Simulation summary

[r2SCAN] Cr8Mn3ZnS16 [R3m]: electron DOS mass mde = 1.8 m₀, NC (300 K) = 6e+19 cm^-3, energy offset of the next same-spin conduction band = 0.02 eV, energy separation to the opposite-spin conduction band minimum = 0.03 eV, mh* = 1.0 m₀, m*_DOS,h = 1.5 m₀
[r²SCAN+rVV10 shifted to the HSE06 gap] C26H24Br2CuN4O8 [P-1]: long-wavelength limit of the optical refractive index n∞ = 1.72, high-frequency dielectric constant = 2.96, 589 nm refractive index = 1.75, Δn (long-wavelength limit) = 0.249, optical birefringence at 589 nm = 0.273, Abbe number (νd) = 31